Task: estimate the DFT (r2SCAN) result for intermetallic Y$_{3}$Ag$_{2}$Sn in Cmmm.
Answer: colour CIELAB (L*) 75, colour CIELAB (a*) -1, colour CIELAB (b*) 5 and colour CIELAB (C*) 5

Q: What does DFT (r2SCAN) give for intermetallic CrAu$_{8}$Zn$_{2}$ in C2/m?
A: The mean Bader basin volume (Cr) is 11.3 Å³, the mean Bader basin volume (Au) is 18.7 Å³ and the mean Bader basin volume (Zn) is 11.2 Å³.

Q: What does DFT (r2SCAN) give for CrMn2Fe in Fm-3m?
A: The net magnetic moment is 1.00 μB/atom.

Q: What does DFT (r2SCAN) give for AuHfN in R-3m?
A: The formation energy is -1.23 eV/atom.